| compound | symmetry | case | method | tensile surface stress averaged over directions [N/m] |
|---|---|---|---|---|
| NbPtSi(100) surface | Pnma, no. 62 | Nb-terminated, with Pt beneath | DFT (r2SCAN) | -1.2 |
| Y3Ir2Ge3(010) surface | Cmcm, no. 63 | terminated by 2 Y, with 2 Ge beneath | DFT (r2SCAN) | 1.3 |
| Ba3Si4P6(011) surface | P21/m, no. 11 | terminated by 2 Ba, with Si beneath | DFT (r2SCAN) | 0.1 |
| Ca3Al2As4(10-1) surface | C2/c, no. 15 | Al-terminated, with CaAs beneath | DFT (r2SCAN) | 0.3 |
| W3O7(PO4) | P212121 | (100) surface, ending in 4 O (out of 6 O) over 2 O (out of 6 O) and O | DFT (r2SCAN) | 0.1 |
| ErZn2(011) surface | Imma, no. 74 | ErZn-terminated, with Zn beneath | DFT (r2SCAN) | 0.8 |
| dihafnium silicide (Hf2Si) | I4/mcm, no. 140 | (101)-oriented surface, Hf-terminated, with Si beneath | DFT (r2SCAN) | 2.2 |
| KCuUS3(011) surface | Cmcm, no. 63 | Cu-terminated, with 2 S beneath | DFT (r2SCAN) | 0.2 |